Computed values

According to r²SCAN, the (001) surface of tetragonal U3Si (outermost layer USi, subsurface 2 U) has a work function of 2.99 eV.
According to r²SCAN, the (11-21) surface of PrPdSn [No. 189] (outermost layer PdSn, subsurface Pr) has a work function of 3.99 eV.
According to r²SCAN, the (101) surface of La2Y2Sn2O [No. 139] (outermost layer YO, subsurface La) has a work function of 2.39 eV.
According to r²SCAN, the (101) surface of Fe2Rh4ZnGa [P4/mmm] (ending in half a plane of ZnGa over 2 Rh) has a work function of 4.46 eV.
According to r2SCAN+rVV10, the (100) surface of Cu5Sn2Te7 [C2] (ending in Cu over CuTe) has a work function of 4.92 eV.
At the r²SCAN level, the (110) surface of Ni [Fm-3m] (ending in Ni over Ni) shows a work function of 4.33 eV. Experiment gives it a work function of 5.04 eV (fcc, single crystal, (110) face, photoemission).
At the r²SCAN level, the (100) surface of C15 SrAl2 (outermost layer Sr, subsurface 2 Al) shows a work function of 2.24 eV.
At the r²SCAN level, the (010) surface of TiNb2C3 [No. 12] (outermost layer TiNbC2, subsurface Nb2C2) shows a work function of 3.70 eV.
At the r²SCAN level, the (110) surface of La5Ge6 [No. 65] (outermost layer Ge, subsurface La, Ge and La) shows a work function of 3.05 eV.
At the r2SCAN+rVV10 level, the (101) surface of Ba2Sb [No. 139] (outermost layer Ba, subsurface Ba and Sb) shows a work function of 2.23 eV.
At the r²SCAN level, the (001) surface of YPdGa2 [No. 63] (outermost layer Ga, subsurface YPd) shows a work function of 4.00 eV.
At the r²SCAN level, the (001) surface of UPd2Ge2 [No. 139] (outermost layer half a plane of U, subsurface Ge) shows a work function of 3.10 eV.